When an O atom (bonded to 1 Ga and 3 Zn; 3.00 Å from the defect) at an O vacancy (charge 0; the missing O was bonded to 1 In, 1 Ga and 1 Zn; nearest metals Ga at 1.5 Å, Zn at 1.7 Å, In at 2.1 Å, Ga at 2.8 Å and Ga at 3.3 Å) in a-InGaZnO₄ at a low density of 5.53 g/cm³ is calculated with HSE06 on r²SCAN geometries (remark: such values missed their lab check; a learned potential made the glass), the quadrupole coupling C_Q of ¹⁷O is -2.31 MHz.
We ran transition-state theory on rev-vdW-DF2//r²SCAN+rVV10 on the reaction O-H* + SiH3(NSi2H6) → O-SiH3* + disilazane on methylated amorphous SiO₂ as a model for SiOCH, with 2.8 Si–CH₃ nm⁻² and 1.4 OH nm⁻² (lateral cell area 1.45 nm², under 10 Pa of gas) (remark: this method missed its lab check on sticking probabilities; one patch of a glass that a learned potential made; the slab may have a lower form) and found that its log10 of the net rate per site in s⁻¹, ignoring competing reactions (150 °C) is -6.0, its log10 of the net rate per site in s⁻¹, ignoring competing reactions (250 °C) is -5.1, its log10 of the net rate per site in s⁻¹, ignoring competing reactions (350 °C) is -4.5 and its log10 of the net rate per site in s⁻¹, ignoring competing reactions (450 °C) is -4.0.